Computed values

Crystal & Space group & Case & Theory & Remark & Result \\
\hline
BaSnHf2O6 & P4/mmm & - & r²SCAN & doubtful & orientationally averaged effective hole mass (harmonic average) 0.874 mₑ \\
WMoO6 & Amm2 & +3% uniaxial strain along [010], other dimensions held & PBE & doubtful & orientationally averaged effective hole mass (harmonic average) 1.768 mₑ \\
WMoS3Se & - & 2D form & GFN1-xTB (tight binding) & doubtful & orientationally averaged effective hole mass (harmonic average) 1.488 mₑ \\
Cd2SeS & Pmn21 & +1.5% biaxial strain in the (001) plane & revPBE & - & orientationally averaged effective hole mass (harmonic average) 0.248 mₑ; elastic strain energy 1.506 meV per atom; mean biaxial stress (tension positive) 0.570 GPa \\
Li3Bi (lithium bismuthide) & P63/mmc & - & GLLB-SC & - & orientationally averaged effective hole mass (harmonic average) 0.295 mₑ \\
W2MoS6 & Cm & - & PBE+D3(BJ) & - & orientationally averaged effective hole mass (harmonic average) 0.632 mₑ \\
Pb2TiSnO6 & Amm2 & +2.25% shear strain between [001] and [010] & MS2 & doubtful & orientationally averaged effective hole mass (harmonic average) 0.691 mₑ \\
HfZrGe2O8 & I-4 & -2% biaxial strain in the (001) plane & PBEsol & doubtful & orientationally averaged effective hole mass (harmonic average) 1.404 mₑ \\
InAlN2 & P3m1 & +1.5% biaxial strain in the (0001) plane & revPBE & - & orientationally averaged effective hole mass (harmonic average) 0.401 mₑ \\
NbReS4 & - & 2D form, +1.6% biaxial strain in its plane & r²SCAN & - & orientationally averaged effective hole mass (harmonic average) 1.528 mₑ \\
ScAl3O6 & R3 & - & LDA & doubtful & orientationally averaged effective hole mass (harmonic average) 1.045 mₑ \\
TiYLu2O6 & R32 & - & PBE & - & orientationally averaged effective hole mass (harmonic average) 1.949 mₑ; largest on-site spin moment 0.986 Bohr magnetons \\